DFT results

- Au2MgCa [P4/mmm]: PBEsol (remark: without LO-TO splitting) top zone-centre optical mode 244 cm^-1
- ordered SnS1.5Te0.5 [Pm]: r2SCAN+D3(BJ) (remark: without LO-TO splitting) top zone-centre optical mode 316 cm^-1
- lithium zirconium chloride (Li2ZrCl6) [R-3]: SevenNet-l3i5+D3(BJ) (machine-learned potential) (remark: without LO-TO splitting) top zone-centre optical mode 339 cm^-1
- Ti2Hf2GeSi [P4mm]: r2SCAN (remark: without LO-TO splitting) top zone-centre optical mode 355 cm^-1
- Sn2ZnHgSb4 [I-4]: LDA (remark: without LO-TO splitting) top zone-centre optical mode 198 cm^-1
- ordered GeSe1.5S0.5 [Fmm2]: r2SCAN (remark: without LO-TO splitting) top zone-centre optical mode 358 cm^-1
- AuNi4Yb [F-43m]: PBEsol (remark: without LO-TO splitting) top zone-centre optical mode 326 cm^-1
- ordered Mg0.75Cd0.25Te [P-4m2]: HSE06 (remark: without LO-TO splitting) top zone-centre optical mode 282 cm^-1